First-principles data

According to ωB97M-V//ωB97X-D3(BJ), the gas-phase dissociative electron attachment e⁻ + SnCl3(StBu) → SnCl2(StBu)⁻ + Cl (remark: not checked against measurements) has a thermochemical threshold energy at 0 K of 0.05 eV.
At the PBE0-D3(BJ)//ωB97X-D3(BJ) level, loss of neutral NH2 on electron ionization of gas-phase Al(NH2) to leave Al⁺ and 2 free electrons (remark: not checked against measurements) shows a thermochemical threshold energy at 0 K of 10.29 eV.
At the B2GP-PLYP-D3(BJ)//ωB97X-D3(BJ) level, the gas-phase dissociative ionization e⁻ + SiH3(SiMe3) → SiH2(SiMe3) + H⁺ + 2 e⁻ (remark: not checked against measurements) shows a thermochemical threshold energy at 0 K of 17.24 eV.
According to ωB97M-V//ωB97X-D3(BJ), the gas-phase ion-pair formation e⁻ + HfEtCl3 → HfCl3⁻ + C2H5⁺ + e⁻ (remark: not checked against measurements) has a thermochemical threshold energy at 0 K of 9.85 eV.